First-principles data

crystal; space group; system; functional; remark; result
orthorhombic Hf0.5Zr0.5O2(100) on amorphous SiO2; -; "Zr atom (bonded to 1 H at 2.03 Å and 6 O at 2.07 to 2.50 Å; bonded to the added H; 1.4 Å into the orthorhombic Hf0.5Zr0.5O2 from the interface) at an O vacancy with added 2 H (charge +2; 0.7 Å into the amorphous SiO2 from the interface) in a stack"; HSE06 ΔSCF; "atoms' shifts narrowly missed their lab check; one small model of the interface; the alloy is an ordered stand-in; includes a wider rearrangement of the stack"; Zr 3d CLS referenced to the mean line inside the orthorhombic Hf₀.₅Zr₀.₅O₂ without the defect 0.79 eV
orthorhombic Hf₀.₅Zr₀.₅O₂ thin film between (111)-oriented TiN electrodes; -; "Zr atom (bonded to 6 O at 2.08 to 2.40 Å and 1 F at 2.15 Å; bonded to the added F; 2.8 Å into the orthorhombic Hf0.5Zr0.5O2 from the electrode's outer plane that the polarization points towards) at F on O's site (1.1 Å outside the electrode's outer plane that the polarization points towards) in a stack"; LAK ΔSCF on r2SCAN geometries; "atoms' shifts narrowly missed their lab check; one small model of the interface; includes a wider rearrangement of the stack; atoms move off their sites; the stack's own moments are left out; without the defect, a final state screened by an electron from the metal, up to 1 eV under the poorly screened one; a final state screened by an electron from the metal, up to 1 eV under the poorly screened one"; change in the same atom's Zr 3d binding energy on introducing the defect -0.13 eV
monoclinic zirconia; -; vacancy–silicon complex (VO–SiZr), charge 0, on the O site with 3 Zr at 2.05 to 2.16 Å, atom: Zr with 6 O at 2.02 to 2.18 Å, 2.2 Å from the defect; HSE06 ΔSCF on r2SCAN geometries; such values missed their lab check, which had only other elements; ΔBE(Zr 3d) vs. defect-free bulk 0.14 eV
amorphous ZrO2 on amorphous Al2O3; -; "Zr atom (bonded to 6 O at 2.10 to 2.22 Å; 2.2 Å from the defect's centre; 2.6 Å into the amorphous ZrO2 from the interface) at an O vacancy (charge 0; 1.9 Å into the amorphous ZrO2 from the interface) in a stack"; HSE06 ΔSCF; "atoms' shifts narrowly missed their lab check; one small model of the interface"; change in the same atom's Zr 3d binding energy on introducing the defect -1.10 eV
HfZrO4; Pc; La on Zr's site next to Sc on Hf's site, polar orthorhombic phase, Hf and Zr in alternate (001) planes, charge 0, atom: Zr with 8 O at 2.00 to 2.47 Å, 3.7 Å from the defect; r2SCAN ΔSCF; such values missed their lab check, which had only other elements; "ΔBE(Zr 3d) vs. defect-free bulk 0.16 eV; Zr 3d initial-state CLS vs. defect-free bulk 0.17 eV; final-state contribution to the Zr 3d core-level shift relative to the perfect crystal -0.01 eV"
monoclinic HfO2; P21/c; Sn on Hf's site next to Zr on Hf's site, charge 0, atom: Zr with 7 O at 2.05 to 2.27 Å, part of the defect; PBEsol ΔSCF on r2SCAN geometries; such values missed their lab check, which had only other elements; Zr 3d binding energy minus that of zirconium substituting for hafnium in charge state 0 0.03 eV
bixbyite scandium oxide; -; vacancy–zirconium complex (VO–ZrSc), charge -1, on the Sc site with 6 O at 2.08 to 2.16 Å, atom: Zr with 5 O at 2.08 to 2.29 Å, part of the defect; r2SCAN ΔSCF; such values missed their lab check, which had only other elements; "Zr 3d binding energy minus that of zirconium substituting for scandium in charge state +1 -2.53 eV; initial-state contribution to the Zr 3d core-level shift relative to substitutional Zr on the Sc site in charge state +1 -1.42 eV; core-hole screening contribution to the Zr 3d binding-energy shift with respect to substitutional Zr_Sc with charge +1 -1.11 eV"
tetragonal zirconium silicate; I4₁/amd, #141; oxygen divacancy (VO–VO), charge -2, atom: Zr with 5 O at 2.14 to 2.52 Å and 1 Si at 2.69 Å, 1.7 Å from the defect; PBEsol ΔSCF on r2SCAN geometries; "such values missed their lab check, which had only other elements; less sure, as charge may have moved towards the hole"; ΔBE(Zr 3d) vs. defect-free bulk -2.95 eV
O-enriched TiN(001)/monoclinic ZrO₂(010)/TiN(001) heterostructure (O excess of 5.5 nm⁻²); -; "Zr atom (bonded to 6 O at 2.02 to 2.27 Å and 1 Cl at 2.57 Å; bonded to the added Cl; 3.5 Å into the monoclinic ZrO2(010) from the electrode's outer plane) at interstitial Cl (2.3 Å into the monoclinic ZrO2(010) from the electrode's outer plane) in a stack"; LAK ΔSCF on r2SCAN geometries; "atoms' shifts narrowly missed their lab check; one small model of the interface; without the defect, a final state screened by an electron from the metal, up to 1 eV under the poorly screened one; a final state screened by an electron from the metal, up to 1 eV under the poorly screened one"; change in the same atom's Zr 3d binding energy on introducing the defect 0.05 eV
cubic yttrium oxide; -; zirconium–zirconium complex (ZrY–ZrY), charge 0, on the Y site with 6 O at 2.25 to 2.33 Å, atom: Zr with 6 O at 2.10 to 2.72 Å, part of the defect; HSE06 ΔSCF on r2SCAN geometries; such values missed their lab check, which had only other elements; Zr 3d binding energy minus that of zirconium substituting for yttrium in charge state +1 -1.74 eV
W(001)/orthorhombic Hf₀.₅Zr₀.₅O₂/W(001) stack with 6.0 extra O atoms per nm²; -; "Zr atom (bonded to 6 O at 2.03 to 2.24 Å; 3.5 Å from the defect's centre; 3.2 Å into the orthorhombic Hf0.5Zr0.5O2 from the electrode's outer plane that the polarization points towards) at N on O's site (in the electrode's outer plane that the polarization points towards) in a stack"; LAK ΔSCF on r2SCAN geometries; "atoms' shifts narrowly missed their lab check; one small model of the interface; the stack has a lower, rebuilt form; includes a wider rearrangement of the stack; atoms move off their sites; without the defect, a final state screened by an electron from the metal, up to 1 eV under the poorly screened one; a final state screened by an electron from the metal, up to 1 eV under the poorly screened one"; change in the same atom's Zr 3d binding energy on introducing the defect -0.02 eV
hexagonal La2O3; P-3m1; Hf on La's site next to Zr on La's site, charge +2, on the O site with 4 La at 2.37 to 2.45 Å, atom: Zr with 5 O at 2.01 to 2.16 Å, part of the defect; HSE06 ΔSCF on r2SCAN geometries; such values missed their lab check, which had only other elements; Zr 3d binding energy minus that of zirconium substituting for lanthanum in charge state +1 -0.07 eV